Simulation summary

Calculations on LiTl2CdBr5 (Cmc21) with r2SCAN+rVV10 yield a bromine 4p band centre (filled states only, valence band top at zero) of -2.08 eV.

Calculations on ordered CsPbI0.5Cl2.5 (Amm2) with r2SCAN+rVV10 yield an iodine 5p band centre (filled states only, valence band top at zero) of -1.74 eV, a Cl 3p orbital occupancy per atom of 5.6 and a chlorine 3p band centre (filled states only, valence band top at zero) of -2.71 eV.

With DFT-r2SCAN, we obtain for SrYAgSeS2 (Cmcm) a sulfur 3p band centre (filled states only, valence band top at zero) of -2.28 eV.

With r2SCAN+rVV10, we obtain for InHCl (I4/mmm) a chlorine 3p band centre (filled states only, valence band top at zero) of -2.90 eV.